Computed values

At the r²SCAN+rVV10 on r²SCAN geometries level, the recoil ejection of SiHCl2 from the surface of (100) face of silicon, 2×1 reconstructed and covered with one hydrogen per dimer atom, after gaining 2.5 HCl units per square nanometer (kick along the outward normal to the group SiHCl2 as a whole, which has 1 Si-Si bond to the surface and whose Si lies 1.08 Å below the highest atom, 1.18 nm² cell at 0 K) (remark: the same calculation in r2SCAN missed its lab check on differences between elements' cohesive energies) shows an unrelaxed removal energy of neutral SiHCl<sub>2</sub> (all atoms fixed) of 3.16 eV.